With PBE0, we obtain for Sn substituting for Si (site 2 of 2) in MgBeSi2P4 in I-4 (1 in 10) a calculated largest Eg near the Fermi energy of 2.616 eV and a calculated energy gap between occupied and unoccupied states of 2.616 eV.

With r²SCAN, we obtain for a neutral vacancy on the Ga sublattice (site 3 of 3) in tetragonal La₂Au₃ZnGa₄ in P-4m2, No. 115 (calculated in a cell of 30 atoms) a mean outward relaxation of the nearest neighbours around the defect of -0.190 Å and a maximum host-atom displacement Δr_max of 0.273 Å.

With r²SCAN, we obtain for SnPtS2Te2 in Imm2 a formation energy of -0.33 eV per atom.

Calculations on SnGeZrF8 in Cm with rev-vdW-DF2 (remark: doubtful) yield an electron effective mass of 1.20 m0.

With HSE, we obtain for the (110) facet of tetragonal Zr₂Ti₂CrN₅ in I4mm, No. 107 (film thickness 4.4 Å) (remark: not the ground state) a calculated band gap Eg of 0.00 eV.

Calculations on monoclinic CdHg₂Zn₂Se₅ in Cm, No. 8 with r²SCAN yield a lattice parameter along the a axis of 7.282 Å, a lattice parameter b of 4.204 Å and a length of lattice vector c of 17.53 Å.

Calculations on the neutral C self-interstitial in trigonal Zr₆CN₂ in P-31m, No. 162 (calculated in a cell of 27 atoms) with r²SCAN+D3(BJ) yield a N(E) within ~0.4 eV of EF of 0.586 states/eV per atom.

With GGA-PBEsol, we obtain for the neutral Se self-interstitial in trigonal NaCrSe₂ in P-3m1, No. 164 (pure-element reservoirs, 36-atom supercell) a defect formation enthalpy ΔHf of 1.78 eV.

Calculations on the (001) facet of monoclinic Hf₂RuAu₆ in C2/m, No. 12 (film thickness 12.4 Å) with r²SCAN+SOC yield a N(E) within ~0.2 eV of EF of 0.325 states/eV per atom.

With HSE, we obtain for the (001) surface of CoVO4 in C2/m (11.8 Å film) an ionization energy of 7.55 eV.

With GGA-PBEsol, we obtain for trigonal Rh₂In₂Sn in P-3m1, No. 164 a formation energy of -0.43 eV per atom.

With LDA, we obtain for a Cu substitutional on Pt in tetragonal NbRuPt₂ in P4/mmm, No. 123 (Cu doping level: 6.25%) a N(E) within ~0.4 eV of EF of 0.565 states/eV per atom.